## cubic Be3ZnSe4 (space group P-43m), +1.5% (110) biaxial strain
PBEsol results
calculated band-gap energy: 2.47 eV

## rhombohedral Ge5Si3 (space group R3m), -1.2% [11-20] uniaxial strain
r2SCAN results
remark: without LO-TO splitting
highest Γ-point phonon frequency: 414 1/cm

## trigonal Ge3C (space group P3m1)
r2SCAN results
crystal density: 5.117 g/cc
average nearest-neighbor distance ⟨dNN⟩: 2.167 Å
lattice constant a: 3.779 Å
cell length c: 12.06 Å
C-site bond length averaged over the 4 nearest neighbours: 2.158 Å

## tetragonal Ga4PAs3 (space group P-4m2)
PET-OMat-S (machine-learned potential) results
volume: 23.0 Å^3/atom

## monoclinic CsRbTlInTe2 (space group Pm)
r²SCAN+SOC results
formation energy from the elements: -0.75 eV per atom

## monoclinic TaCr2S6 (space group C2/m)
r²SCAN-L results
near-Fermi-level density of states (DOS, window half-width ≈ 0.4 eV): 0.468 states/eV per atom
spin polarization near the Fermi level: 73.12 %
highest spin magnetic moment among all atomic sites: 2.684 μB

## tetragonal AgMgAsS4 (space group I-4)
BEEF-vdW results
directional harmonic mean hole mass ⟨1/mh*⟩⁻¹: 1.444 m_0

## orthorhombic Sr2AgAuAsPO8 (space group Amm2)
PBEsol+D3(BJ) results
volume: 14.2 Å^3/atom